First-principles data

m-hafnium oxide, Li_Hf defect, charge -2, spin 1/2, about C1 symmetry, nucleus: O with 2 Hf at 2.14 to 2.21 Å and 1 Li at 2.18 Å, with the most spin; r²SCAN on HSE06 geometries (remark: this charge is never the stable one); C_Q(¹⁷O): -14.3 MHz; local spin population from Voronoi analysis: 0.818 electrons
alpha-quartz silica, C_O defect, charge +1, spin 1/2, about C1 symmetry, nucleus: O with 2 Si at 1.60 to 1.61 Å, 2.63 Å from the atom with the most spin; r²SCAN on HSE06 geometries (remark: this charge is never the stable one); C_Q(¹⁷O): -4.18 MHz; local spin population from Voronoi analysis: 0.022 electrons